Simulation summary

We ran r2SCAN meta-GGA on Mn2PtAl (I-4m2) and found that its Mn 3d partial density of states at the Fermi level per eV per Mn atom is 0.55, its Pt 5d partial density of states at the Fermi level per eV per Pt atom is 0.16 and its Al 3p partial density of states at the Fermi level per eV per Al atom is 0.26.
We ran r2SCAN meta-GGA on tetragonal Pd3LaB (#99) and found that its La 5d partial density of states at the Fermi level per eV per La atom is 0.27, its La 4f partial density of states at the Fermi level per eV per La atom is 0.033, its Pd 4d partial density of states at the Fermi level per eV per Pd atom is 0.091 and its B 2p partial density of states at the Fermi level per eV per B atom is 0.21.